{"formula": "isolated Ge atom on bare Si(100) with tilted surface dimers in p(2×2) order", "xc": "r2SCAN+rVV10", "remark": "probably depends on the cell's size", "shortest interatomic distance to Si at the equilibrium adsorption site (lowest in energy) [Å]": 2.45, "had at the global-minimum site (zero at the clean surface's outermost atom) [Å]": 0.74, "Bader charge at the lowest-energy site [e]": 0.10, "magnitude of the adatom's Hirshfeld magnetic moment (spin only) at the lowest-energy site [Bohr magnetons]": 0.01}